With DFT (PBEsol), we obtain for VGeO4 (I-4) a magnetization M of 0.17 μB/atom.
Calculations on CoSr2O3 (Immm, orthorhombic) with HSE06 hybrid DFT yield a magnetization M of 0.17 μB/atom.
Calculations on GdScO3 (Pnma) (+1% uniaxial strain along [100]) with r2SCAN meta-GGA yield a magnetization M of 1.40 μB/atom.
With r2SCAN+D3(BJ), we obtain for V3S5Se (P3m1, trigonal) (constrained to the Mo3S5Se lattice) a magnetization M of 0.33 μB/atom.